First-principles data

We ran transition-state theory on r²SCAN+rVV10 on the reaction C2H3O2* → CH3* + CO2 at a full inhibitor layer of acetic acid (bound by AcOH → C2H3O2* + ½ H2; 7.4 per nm²) on clean (110) surface of tungsten (lateral cell area: 1.48 nm²) (remark: this method missed its lab check on layers' densities and losses; a higher saddle may lie on the way; with estimated vibrations) and found that its Arrhenius activation energy for the forward reaction (250 °C) is 3.21 eV, its decadic logarithm of the prefactor k_0 (in s⁻¹) for the forward step at 250 °C is 13.3, its decadic logarithm of the rate constant for the forward step in s⁻¹ at 250 °C is -17.6 and its log10(k_rev/s⁻¹) at 250 °C is 10.0.
We ran transition-state theory on optB88-vdW//r²SCAN+rVV10 on the reaction C6H6N* + H* → aniline at a full inhibitor layer of aniline (bound by aniline + OH* → C6H6N* + H2O; 4.5 per nm²) on amorphous Al2O3 surface with an OH density of 7.2 nm⁻² (lateral cell area: 1.11 nm²) (remark: r2SCAN+rVV10 missed its lab check on layers' densities and losses; one patch of a glass that a learned potential made; the slab has a lower form) and found that its Arrhenius activation energy for the forward reaction (250 °C) is 0.10 eV, its decadic logarithm of the rate constant for the forward step in s⁻¹ at 250 °C is 11.8, its log10(k_rev/s⁻¹) at 250 °C is 7.5, its activation energy from the local Arrhenius slope for gaseous product desorption at 250 °C is 1.70 eV and its 250 °C desorption rate constant of the gaseous product, as log10(k/s⁻¹) is 2.4.
When the reaction C4H7O2* + H* → C3H8 + CO2* at a full inhibitor layer of butanoic acid (bound by nPrCOOH + OH* → C4H7O2* + H2O; 3.4 per nm²) on amorphous SiO2 with 4.1 OH per nm² (1.45 nm² cell) is calculated with transition-state theory on rev-vdW-DF2//r²SCAN+rVV10 (remark: r2SCAN+rVV10 missed its lab check on layers' densities and losses; a higher saddle may lie on the way; one patch of a glass that a learned potential made; the slab has a lower form; with estimated vibrations), the Arrhenius activation energy for the forward reaction (250 °C) is 3.42 eV, the decadic logarithm of the rate constant for the forward step in s⁻¹ at 250 °C is -19.4 and the log10(k_rev/s⁻¹) at 250 °C is 6.7.
When the reaction C11H19O2* + H* → Hthd at a full inhibitor layer of 2,2,6,6-tetramethyl-3,5-heptanedione (enol) (bound by Hthd + OH* → C11H19O2* + H2O; 1.7 per nm²) on amorphous HfO2 with 6.7 OH per nm² (1.19 nm² cell) is calculated with transition-state theory on optB88-vdW//r²SCAN+rVV10 (remark: r2SCAN+rVV10 missed its lab check on layers' densities and losses; one patch of a glass that a learned potential made), the Arrhenius activation energy for the forward reaction (250 °C) is 1.15 eV, the decadic logarithm of the rate constant for the forward step in s⁻¹ at 250 °C is 1.9, the log10(k_rev/s⁻¹) at 250 °C is 10.7, the activation energy from the local Arrhenius slope for gaseous product desorption at 250 °C is 1.19 eV and the 250 °C desorption rate constant of the gaseous product, as log10(k/s⁻¹) is 7.1.
When the reaction CH3S* → CH3* + S* at a full inhibitor layer of methanethiol (bound by MeSH → CH3S* + ½ H2; 6.3 per nm²) on clean (0001) surface of ruthenium (lateral cell area: 1.57 nm²) is calculated with transition-state theory on r²SCAN+rVV10 (remark: this method missed its lab check on layers' densities and losses), the Arrhenius activation energy for the forward reaction (250 °C) is 0.53 eV, the decadic logarithm of the prefactor k_0 (in s⁻¹) for the forward step at 250 °C is 12.7, the decadic logarithm of the rate constant for the forward step in s⁻¹ at 250 °C is 7.6 and the lg(r_f / s⁻¹) per site, reverse reaction excluded, T = 250 °C is 7.6.
When the reaction C4H10N* → C4H9N + H* at a full inhibitor layer of butylamine (bound by BuNH2 → C4H10N* + ½ H2; 6.1 per nm²) on clean (111) surface of copper (lateral cell area: 1.48 nm²) is calculated with transition-state theory on r²SCAN+rVV10 (remark: this method missed its lab check on layers' densities and losses), the Arrhenius activation energy for the forward reaction (250 °C) is 1.01 eV, the decadic logarithm of the prefactor k_0 (in s⁻¹) for the forward step at 250 °C is 13.4, the decadic logarithm of the rate constant for the forward step in s⁻¹ at 250 °C is 3.7, the log10(k_rev/s⁻¹) at 250 °C is 8.0, the activation energy from the local Arrhenius slope for gaseous product desorption at 250 °C is 0.82 eV and the log10 of the pre-exponential factor for product desorption in s⁻¹ at 250 °C is 18.1.
When the reaction CH3O3S* + H* → MeSO3H at a full inhibitor layer of methanesulfonic acid (bound by MeSO3H + NH2* → CH3SO3* + NH3; 3.4 per nm²) on non-crystalline Si3N4 with 4.3 surface NH2 and 4.3 surface NH per square nanometer (lateral cell area: 1.16 nm²) is calculated with transition-state theory on r²SCAN+rVV10 (remark: this method missed its lab check on layers' densities and losses; a lower path may exist; its edge-sharing tetrahedra may be unusually reactive; one patch of a glass that a learned potential made; the slab has a lower form), the Arrhenius activation energy for the forward reaction (250 °C) is 3.24 eV, the decadic logarithm of the prefactor k_0 (in s⁻¹) for the forward step at 250 °C is 13.6, the decadic logarithm of the rate constant for the forward step in s⁻¹ at 250 °C is -17.7 and the log10(k_rev/s⁻¹) at 250 °C is 11.8.
When the reaction C4H10N* → C4H9* + HN* at a full inhibitor layer of butylamine (bound by BuNH2 → C4H10N* + ½ H2; 5.9 per nm²) on bare Mo(110) (1.54 nm² cell) is calculated with transition-state theory on rev-vdW-DF2//r²SCAN+rVV10 (remark: r2SCAN+rVV10 missed its lab check on layers' densities and losses; with estimated vibrations), the Arrhenius activation energy for the forward reaction (250 °C) is 1.24 eV, the decadic logarithm of the rate constant for the forward step in s⁻¹ at 250 °C is 1.8 and the lg(r_f / s⁻¹) per site, reverse reaction excluded, T = 250 °C is 1.8.